When Ca2RhSnGe in C2/m is calculated with DFT (r2SCAN), the mean Bader charge (Ca) is 1.36 e, the mean Bader charge (Rh) is -0.99 e, the mean Bader charge (Sn) is -1.31 e and the mean Bader charge (Ge) is -0.43 e.
When Cu5SnAs in P4/mmm is calculated with DFT (r2SCAN), the mean Bader charge (Cu) is 0.09 e, the mean Bader charge (Sn) is 0.13 e and the mean Bader charge (As) is -0.55 e.
We ran DFT (r2SCAN) on triclinic HfPd4Au5 in P-1 and found that its mean Bader charge (Hf) is 1.94 e, its mean Bader charge (Pd) is -0.15 e and its mean Bader charge (Au) is -0.27 e.
When triclinic Zn2V3O8 in P1 is calculated with r2SCAN+U, the mean Bader charge (Zn) is 1.39 e, the mean Bader charge (V) is 2.19 e and the mean Bader charge (O) is -1.17 e.
We ran DFT (r2SCAN) on tetragonal Zr2Au3 in I4/mmm and found that its mean Bader charge (Zr) is 1.70 e and its mean Bader charge (Au) is -1.13 e.
We ran DFT (r2SCAN) on hexagonal LiGaGe in P6_3mc and found that its mean Bader charge (Li) is 0.88 e, its mean Bader charge (Ga) is 0.01 e and its mean Bader charge (Ge) is -0.89 e.
We ran DFT (r2SCAN) on tetragonal Mg2PtAu4 in I4/mmm and found that its mean Bader charge (Mg) is 1.63 e, its mean Bader charge (Pt) is -0.84 e and its mean Bader charge (Au) is -0.60 e.
When cubic YMg2Au in F-43m is calculated with DFT (r2SCAN), the mean Bader charge (Y) is 1.43 e, the mean Bader charge (Mg) is 0.96 e and the mean Bader charge (Au) is -3.35 e.
When triclinic C20H34N4O8 in P-1 is calculated with r2SCAN+rVV10, the mean Bader charge (C) is 0.38 e, the mean Bader charge (H) is 0.22 e, the mean Bader charge (O) is -1.28 e and the mean Bader charge (N) is -1.25 e.
When SiBiP in Cc is calculated with r2SCAN+rVV10, the mean Bader charge (Si) is 1.46 e, the mean Bader charge (Bi) is 0.11 e and the mean Bader charge (P) is -1.57 e.
We ran DFT (r2SCAN) on tetragonal CaIn3 in I4/mmm and found that its mean Bader charge (Ca) is 1.31 e and its mean Bader charge (In) is -0.44 e.
When tetragonal SrRhIrP2 in I-4m2 is calculated with DFT (r2SCAN), the mean Bader charge (Sr) is 1.43 e, the mean Bader charge (Rh) is -0.17 e, the mean Bader charge (Ir) is -0.46 e and the mean Bader charge (P) is -0.40 e.
When BaMgRu2Ge2 in P4mm is calculated with DFT (r2SCAN), the mean Bader charge (Ba) is 1.18 e, the mean Bader charge (Mg) is 1.32 e, the mean Bader charge (Ru) is -0.79 e and the mean Bader charge (Ge) is -0.46 e.
When tetragonal La2AgGa7 in P4mm is calculated with DFT (r2SCAN), the mean Bader charge (La) is 1.50 e, the mean Bader charge (Ag) is -0.78 e and the mean Bader charge (Ga) is -0.32 e.
We ran r2SCAN+rVV10 on W2MoSe6 in P-6m2 and found that its mean Bader charge (W) is 1.17 e, its mean Bader charge (Mo) is 1.06 e and its mean Bader charge (Se) is -0.57 e.
We ran DFT (r2SCAN) on cubic Ba2YRhO6 in Fm-3m and found that its mean Bader charge (Ba) is 1.58 e, its mean Bader charge (Y) is 2.17 e, its mean Bader charge (Rh) is 1.85 e and its mean Bader charge (O) is -1.20 e.
We ran r2SCAN+rVV10 on Ba4PdPtCl2 in P2/m and found that its mean Bader charge (Ba) is 1.26 e, its mean Bader charge (Pd) is -1.53 e, its mean Bader charge (Pt) is -1.70 e and its mean Bader charge (Cl) is -0.90 e.
When tetragonal LaRuAs2 in I4/mmm is calculated with DFT (r2SCAN), the mean Bader charge (La) is 1.61 e, the mean Bader charge (Ru) is -0.29 e and the mean Bader charge (As) is -0.66 e.
We ran DFT (r2SCAN) on tetragonal LaMn2GeP in I4mm and found that its mean Bader charge (La) is 1.47 e, its mean Bader charge (Mn) is 0.55 e, its mean Bader charge (Ge) is -1.14 e and its mean Bader charge (P) is -1.44 e.
We ran DFT (r2SCAN) on monoclinic Ca2Ag2Ge in C2/c and found that its mean Bader charge (Ca) is 1.37 e, its mean Bader charge (Ag) is -0.78 e and its mean Bader charge (Ge) is -1.18 e.
When triclinic Li4FeNbTe2O12 in P1 is calculated with r2SCAN+U, the mean Bader charge (Li) is 0.90 e, the mean Bader charge (Fe) is 1.99 e, the mean Bader charge (Nb) is 2.93 e, the mean Bader charge (Te) is 3.49 e and the mean Bader charge (O) is -1.29 e.
We ran DFT (r2SCAN) on orthorhombic Ba4(CN2)N2 in Pnma and found that its mean Bader charge (Ba) is 1.33 e, its mean Bader charge (C) is 1.55 e and its mean Bader charge (N) is -1.72 e.
We ran DFT (r2SCAN) on trigonal BaMgRu2O8 in P-3 and found that its mean Bader charge (Ba) is 1.68 e, its mean Bader charge (Mg) is 1.77 e, its mean Bader charge (Ru) is 2.12 e and its mean Bader charge (O) is -0.96 e.
We ran DFT (r2SCAN) on Ba2CdAl7 in P-4m2 and found that its mean Bader charge (Ba) is 1.15 e, its mean Bader charge (Cd) is -0.72 e and its mean Bader charge (Al) is -0.23 e.
When orthorhombic YNbB4 in Immm is calculated with DFT (r2SCAN), the mean Bader charge (Y) is 1.58 e, the mean Bader charge (Nb) is 1.33 e and the mean Bader charge (B) is -0.73 e.
When Rb6Ta4S25 in C2/c is calculated with r2SCAN+rVV10, the mean Bader charge (Rb) is 0.85 e, the mean Bader charge (Ta) is 2.08 e and the mean Bader charge (S) is -0.54 e.
We ran r2SCAN+rVV10 on monoclinic Tl3BiSn2Te6 in C2/m and found that its mean Bader charge (Tl) is 0.42 e, its mean Bader charge (Bi) is 0.80 e, its mean Bader charge (Sn) is 0.77 e and its mean Bader charge (Te) is -0.60 e.
We ran r2SCAN+rVV10 on monoclinic GaZrBr5 in C2/c and found that its mean Bader charge (Ga) is 0.71 e, its mean Bader charge (Zr) is 2.25 e and its mean Bader charge (Br) is -0.59 e.
When cubic HfMn3Rh4 in Im-3m is calculated with DFT (r2SCAN), the mean Bader charge (Hf) is 1.70 e, the mean Bader charge (Mn) is 0.78 e and the mean Bader charge (Rh) is -1.01 e.
We ran DFT (r2SCAN) on monoclinic Ca3Mg2Rh in C2/c and found that its mean Bader charge (Ca) is 1.16 e, its mean Bader charge (Mg) is 0.02 e and its mean Bader charge (Rh) is -3.53 e.
When orthorhombic Ba2Pd in Pnnm is calculated with DFT (r2SCAN), the mean Bader charge (Ba) is 0.89 e and the mean Bader charge (Pd) is -1.77 e.
When MnIn2Se2S2 in R3m is calculated with r2SCAN+rVV10, the mean Bader charge (Mn) is 1.22 e, the mean Bader charge (In) is 1.26 e, the mean Bader charge (Se) is -0.85 e and the mean Bader charge (S) is -1.02 e.